CCSD(T)//ωB97X-D3(BJ) run on gas-phase dissociative ionization e⁻ + Si(nPr)Cl3 → SiCl3 + nPr⁺ (rearranged) + 2 e⁻ (remark: not checked against measurements) finished: thermochemical threshold energy at 0 K = 11.22 eV
B2GP-PLYP-D3(BJ)//ωB97X-D3(BJ) run on the gas-phase dissociative ionization e⁻ + AlCl(OtBu) → Al(OtBu) + Cl⁺ + 2 e⁻ (remark: not checked against measurements) finished: thermochemical threshold energy at 0 K = 15.88 eV